Calculated properties

| Crystal | Case | Functional | Remark | Result |
|---|---|---|---|---|
| near-interfacial H_i defect in an a-La2O3/a-SiO2 stack | 1.6 Å from interface 2 in a-La2O3, coordinated by 1 La and 1 O in the +1 charge state and by 4 La in the -1 charge state | HSE06 | one site in one model; a metastable level; includes a wider rearrangement of the stack; the H stays a proton, with its electrons on the stack's own atoms; not converged with the cell's size; its depth differs with its charge; this method missed its lab check | thermodynamic charge-state transition energy (0/-1) measured from the valence band top of amorphous La2O3 2.24 eV; trap depth below the conduction band of amorphous La2O3, 0/-1 transition 2.48 eV; thermodynamic charge-state transition energy (0/-1) measured from the valence band top of amorphous SiO2 4.38 eV; trap depth below the conduction band of amorphous SiO2, 0/-1 transition 3.09 eV |
| near-interfacial H_i defect in an a-La2O3/a-HfO2 stack | host a-HfO2, depth from interface 1: 3.8 Å, bonded neighbors: 1 O at q = +1, 2 Hf and 2 La at q = -1 | TASK | one site in one model; a metastable level in HSE06; its depth differs with its charge; the same calculation in HSE06 missed its lab check | thermodynamic charge-state transition energy (+1/0) measured from the valence band top of amorphous La2O3 4.60 eV; thermodynamic charge-state transition energy (0/-1) measured from the valence band top of amorphous La2O3 0.32 eV |